Computed values

Crystal & Symmetry & Case & Theory & Remark & Result \\
\hline
orthorhombic Fe₂Sr₂O₅ & Pbcm & ε_[010] = -0.8%, uniaxial & SevenNet-0 (machine-learned potential) & - & strain energy 0.306 meV per atom; uniaxial tensile stress (negative in compression) -0.837 GPa \\
tetragonal Co₇Cr & P4/mmm & biaxially strained by -3% in the (001) plane & MEAM (force field) & - & strain energy 18.53 meV per atom; average in-plane stress (tensile positive) -9.230 GPa \\
rhombohedral TlAgO₂ & R3̄m & biaxially strained by +1.2% in the (112̄0) plane & SevenNet-l3i5 (machine-learned potential) & - & strain energy 2.463 meV per atom; average in-plane stress (tensile positive) 1.924 GPa \\
orthorhombic NiPdPtFe₅ & Amm2 & biaxially strained by +0.5% in the (001) plane & MACE-MPA-0 (machine-learned potential) & - & strain energy 0.233 meV per atom; average in-plane stress (tensile positive) 0.552 GPa \\
rhombohedral PdCo₅Fe & R3m & ε_[112̄0] = -1.6%, uniaxial & PET-OMat-S (machine-learned potential) & - & strain energy 1.967 meV per atom; uniaxial tensile stress (negative in compression) -3.534 GPa \\
hexagonal AlGaPd₂Cd₄ & P6̄m2 & +2.4% biaxial strain parallel to (0001), zero out-of-plane strain & SevenNet-l3i5 (machine-learned potential) & - & strain energy 13.60 meV per atom; average in-plane stress (tensile positive) 4.440 GPa \\
rhombohedral Ge₃Si₃N₈ & R3 & biaxially strained by +0.75% in the (0001) plane & PET-MAD-S 1.6+D3(BJ) (machine-learned potential) & - & strain energy 2.005 meV per atom; average in-plane stress (tensile positive) 4.138 GPa \\
rhombohedral Al₂Cu₄Ni & R3̄m & ε_[112̄0] = +1.6%, uniaxial & EAM (force field) & - & strain energy 0.456 meV per atom; uniaxial tensile stress (negative in compression) 0.659 GPa \\
CuHg2AlSe4 & Cm & +2% uniaxial strain along [001], other dimensions held & SG4 & - & strain energy 1.842 meV per atom; uniaxial tensile stress (negative in compression) 1.192 GPa \\
C8H7ClO2Ru & P-1 & +3% biaxial strain in the (001) plane & rVV10 & - & strain energy 0.887 meV per atom; average in-plane stress (tensile positive) 0.427 GPa \\
orthorhombic Zn₂CdSTe₂ & C222 & biaxially strained by +2% in the (001) plane & DFT (r2SCAN) & - & strain energy 5.168 meV per atom; average in-plane stress (tensile positive) 1.632 GPa \\
orthorhombic In₂Ba₂O₅ & Ima2 & ε_[010] = +2%, uniaxial & SevenNet-0+D3(BJ) (machine-learned potential) & - & strain energy 1.884 meV per atom; uniaxial tensile stress (negative in compression) 1.761 GPa \\
VCo3 & P63/mmc & -3% biaxial strain in the (0001) plane & DFT (r2SCAN) & - & strain energy 40.39 meV per atom; average in-plane stress (tensile positive) -22.03 GPa \\
monoclinic PbIn₄Ge₃Te₄ & Pm & biaxially strained by +0.75% in the (001) plane & r2SCAN+D3(BJ) & - & strain energy 0.913 meV per atom; average in-plane stress (tensile positive) 0.481 GPa \\
orthorhombic Co₇Ni₂ & Immm & +2% biaxial strain parallel to (100), zero out-of-plane strain & MEAM (force field) & - & strain energy 11.91 meV per atom; average in-plane stress (tensile positive) 8.225 GPa \\
triclinic C₄Cl₄S₃ & P1̄ & biaxially strained by -0.75% in the (001) plane & MACE-MPA-0+D3(BJ) (machine-learned potential) & doubtful: it relaxed to a cell whose proportions differ from the given one's by over 8% & strain energy -0.133 meV per atom; average in-plane stress (tensile positive) -0.016 GPa \\